Calculations on FeCrCN [P3m1, no. 156] (4/4 SL) with BLYP yield a magnetization M of 0.77 μB per atom.

With PBE+SOC, we obtain for Zr4S4SeTe3 [Cm, no. 8] a calculated electronic band gap of 0.00 eV.

Calculations on an isolated sheet of WTe2 (bilayer, 180° twist, Te on top of W) with SCAN yield a VBM depth below vacuum of 4.73 eV.

With PBEsol, we obtain for orthorhombic TiBaO3 (remark: doubtful) a hole effective mass (harmonic mean over directions) of 1.155 m0.

With PBE, we obtain for TiTaNbC3 [P3m1] (remark: doubtful: it includes the strain energy of another functional's geometry) an enthalpy of formation of -0.77 eV/atom.

With PBE+D3(BJ), we obtain for an isolated sheet of WSSe (bilayer, 180° twist, Se on top of W) (remark: doubtful) a VBM depth below vacuum of 5.68 eV.

Calculations on Co2NiMnY2 [Pmna, no. 53] (2/2 SL) with MACE-MPA-0 (machine-learned potential) yield a modulus of rigidity (Hill average) of 37.05 GPa, a Hill Young's modulus EH of 99.01 GPa, a ν_VRH of 0.336, a vL (polycrystal) of 4.571 km/s, a transverse elastic wave velocity in the polycrystal of 2.271 km/s and a Debye temperature (elastic) of 302.6 K.

Calculations on an isolated sheet of Bi3N4 (2L, parallel, top-layer N over bottom-layer Bi) with PBE+D3(BJ) yield an electron work function of 6.17 eV.

Calculations on BiMgLi [P4/nmm, no. 129] with PET-OMat-S (machine-learned potential) yield an enthalpy of formation of -0.35 eV/atom.

With HSE06, we obtain for a sheet of MoSSe (two layers, turned 180°, Se over S) (remark: doubtful) a VBM depth below vacuum of 6.39 eV.

Calculations on an isolated sheet of In2Te3 with PBE+D3(BJ) yield an enthalpy of formation of -0.15 eV/atom.

With PBE, we obtain for ZnAuCo2 [C2/m, no. 12] a magnetization M of 0.77 μB per atom.

Calculations on an isolated sheet of HfSe2 (bilayer, 0° twist, Se atop Se) with PBE0@PBE yield a conduction band minimum below the vacuum level of 4.42 eV.

Calculations on an isolated sheet of VSSe (bilayer, 180° twist, Se on top of V) with rSCAN (remark: doubtful) yield an electron work function of 5.60 eV.

With PBEsol, we obtain for Zr3HfN4 [Cmmm, no. 65] an electronic density of states near the Fermi level (within about 0.4 eV) of 0.322 states/eV per atom.

With r2SCAN, we obtain for InAlTi4N2 [P-6m2, no. 187] (1/1 SL) a mean atomic volume of 13.7 A^3/atom.